Relaxed structures from a DFT study of the aqueous equilibrium [Ti(H2O)6]³⁺ + C2H6O7P2²⁻ ⇌ [Ti(C2H6O7P2)(H2O)4]⁺ + 2 H2O; ligand, in any protonation state: 1-hydroxyethane-1,1-diphosphonate

They can include metastable forms and fragments. Learned potentials proposed many of the starting structures.

A dissolved species (2 C, 14 H, 11 O, 2 P and 1 Ti atoms, charge +1, doublet), relaxed in B3LYP-D4 in a continuum of water:
30
pbc="F F F"
Ti -1.368 -0.91 -0.307
O -0.304 -0.827 1.28
P 0.952 -0.144 1.892
O 0.784 0.326 3.287
O 2.155 -1.182 1.788
C 1.383 1.208 0.696
C 2.689 1.899 1.089
O 0.294 2.145 0.653
P 1.502 0.423 -0.976
O 0.083 0.03 -1.378
O 2.523 -0.663 -0.895
O 2.018 1.54 -1.989
H 2.914 2.703 0.373
H 3.527 1.19 1.099
H 2.59 2.338 2.093
O -2.144 0.994 0.276
O -3.029 -1.877 0.49
O -2.508 -0.677 -2.077
O -0.66 -2.764 -0.936
H -2.749 1.436 -0.342
H -1.194 -3.571 -1.015
H -3.214 -1.307 -2.3
H -3.859 -1.439 0.742
H 0.336 2.722 1.434
H 1.359 2.213 -2.235
H 2.458 -1.29 0.849
H -2.069 -0.432 -2.908
H -1.37 1.598 0.405
H -3.198 -2.832 0.446
H 0.1 -2.851 -1.535

A dissolved species (2 C, 14 H, 11 O, 2 P and 1 Ti atoms, charge +1, doublet), relaxed in B3LYP-D4 in a continuum of water:
30
pbc="F F F"
Ti -1.348 -0.971 -0.303
O -0.221 -0.946 1.246
P 1.045 -0.269 1.838
O 0.947 0.089 3.271
O 2.275 -1.244 1.582
C 1.376 1.17 0.718
C 2.676 1.876 1.104
O 0.25 2.049 0.866
P 1.448 0.49 -1.009
O 0.028 0.068 -1.377
O 2.51 -0.561 -1.054
O 1.876 1.691 -1.97
H 2.812 2.764 0.468
H 3.543 1.217 0.971
H 2.63 2.198 2.155
O -2.156 0.866 0.436
O -2.934 -2.033 0.523
O -2.578 -0.694 -2.001
O -0.606 -2.756 -1.068
H -2.805 1.326 -0.12
H 0.153 -2.798 -1.674
H -2.382 0.01 -2.642
H -2.994 -2.999 0.603
H 0.452 2.906 0.454
H 1.175 2.337 -2.168
H 2.527 -1.27 0.62
H -3.544 -0.769 -1.939
H -1.398 1.488 0.575
H -3.659 -1.644 1.039
H -1.097 -3.59 -1.146

A dissolved species with 12 outer waters (2 C, 38 H, 23 O, 2 P and 1 Ti atoms, charge +1, doublet), relaxed in B3LYP-D4 in a continuum of water:
66
pbc="F F F"
Ti -0.427 -1.109 0.11
O 0.694 -1.067 1.721
P 2.087 -0.534 2.139
O 2.259 -0.33 3.603
O 3.196 -1.552 1.623
C 2.332 1.009 1.135
C 3.632 1.715 1.517
O 1.193 1.862 1.312
P 2.323 0.49 -0.647
O 0.894 0.046 -0.929
O 3.368 -0.574 -0.863
O 2.674 1.758 -1.514
H 3.752 2.626 0.913
H 4.501 1.063 1.347
H 3.61 1.996 2.58
O -1.266 0.759 0.807
O -1.96 -2.191 0.94
O -1.505 -0.994 -1.692
O 0.375 -2.912 -0.522
H -1.756 1.229 0.084
H -0.269 -3.644 -0.65
H -2.197 -1.683 -1.882
H -2.719 -1.752 1.392
H 1.18 2.293 2.217
H 2.099 2.592 -1.311
H 3.386 -1.437 0.649
H -0.916 -0.958 -2.508
H -0.467 1.304 1.025
H -2.169 -3.098 0.611
H 1.022 -2.879 -1.29
O 0.914 3.048 3.665
H 0.173 3.67 3.606
H 0.6 2.315 4.258
O -0.812 3.223 -2.677
H -1.26 3.948 -3.137
H -1.526 2.67 -2.271
O -2.553 1.563 -1.423
H -2.367 0.639 -1.704
H -3.515 1.673 -1.456
O 2.084 -2.514 -2.49
H 1.482 -1.956 -3.034
H 2.637 -1.868 -1.995
O 0.372 0.855 5.164
H -0.382 0.3 4.863
H 1.126 0.426 4.692
O -1.245 -1.102 4.006
H -2.087 -0.87 3.567
H -0.612 -1.181 3.267
O -3.308 -2.911 -2.309
H -3.331 -3.099 -3.262
H -4.23 -2.729 -2.063
O 1.175 3.724 -0.873
H 0.935 3.326 -0.012
H 0.385 3.615 -1.459
O 0.133 -0.936 -3.766
H 0.45 0.002 -3.897
H -0.225 -1.22 -4.62
O 1.016 1.595 -3.99
H 0.335 2.186 -3.589
H 1.747 1.618 -3.347
O -3.382 -0.386 2.298
H -2.831 0.291 1.855
H -4.284 -0.033 2.334
O -1.913 -4.44 -0.507
H -2.15 -5.369 -0.372
H -2.478 -4.104 -1.24

A dissolved species with 12 outer waters (2 C, 38 H, 23 O, 2 P and 1 Ti atoms, charge +1, doublet), relaxed in B3LYP-D4 in a continuum of water:
66
pbc="F F F"
Ti -0.251 -0.741 0.688
O 0.808 -0.691 2.314
P 1.876 0.142 3.057
O 1.625 0.322 4.513
O 3.289 -0.556 2.829
C 1.983 1.749 2.136
C 3.112 2.627 2.681
O 0.715 2.421 2.223
P 2.274 1.323 0.357
O 0.971 0.704 -0.155
O 3.484 0.434 0.287
O 2.535 2.666 -0.419
H 3.118 3.588 2.149
H 4.09 2.144 2.547
H 2.962 2.818 3.753
O -1.421 0.865 1.558
O -1.545 -2.212 1.337
O -1.503 -0.507 -0.991
O 0.796 -2.225 -0.244
H -2.038 1.315 0.929
H 0.319 -3.058 -0.475
H -1.873 -1.32 -1.44
H -2.419 -1.936 1.718
H 0.557 2.7 3.164
H 1.74 3.313 -0.389
H 3.591 -0.436 1.89
H -1.082 0.021 -1.717
H -0.759 1.544 1.841
H -1.612 -3.029 0.78
H 1.595 -2.054 -0.834
O -1.359 3.283 -1.968
H -1.793 3.946 -2.526
H -2.081 2.836 -1.464
O -2.28 -2.558 -2.493
H -1.775 -2.178 -3.26
H -3.21 -2.587 -2.766
O -3.051 1.765 -0.42
H -4.01 1.866 -0.317
H -2.906 0.873 -0.794
O 0.474 4.184 -0.126
H 0.232 3.8 0.738
H -0.227 3.893 -0.76
O -1.129 -4.093 -0.522
H -1.175 -5.078 -0.561
H -1.591 -3.742 -1.315
O -0.712 -1.289 -4.302
H -0.47 -0.475 -3.815
H -1.124 -0.979 -5.123
O 0.375 2.771 4.898
H 0.766 1.871 4.982
H -0.552 2.67 5.163
O 2.961 -1.585 -1.569
H 2.772 -1.069 -2.388
H 3.255 -0.903 -0.921
O -3.518 -0.891 2.552
H -2.943 -0.111 2.426
H -4.33 -0.682 2.065
O 0.024 0.99 -2.68
H 0.528 0.977 -1.832
H -0.444 1.856 -2.661
O -1.185 -6.844 -0.529
H -0.729 -7.237 -1.29
H -2.076 -7.227 -0.555
O 2.458 0.025 -3.787
H 2.282 -0.469 -4.602
H 1.607 0.458 -3.569
